crystal, system, method, remark, activation energy Ea (reference: reactants adsorbed separately) [eV]
conversion of adsorbed Ru(CH3)Cl3 and adsorbed hydrogen into adsorbed RuCl3 and adsorbed CH4 on Ru(0001), -, RPBE//rev-vdW-DF2, "the saddle is only one stage's, and another may be higher; DFT didn't follow the whole path", 0.47
reaction PhEt* + O* → cyclo[C(CHCH3)CHCHCHCHCH]* + OH* on Mo(111), PhEt: ethylbenzene, rev-vdW-DF2, this method missed its lab check, 0.72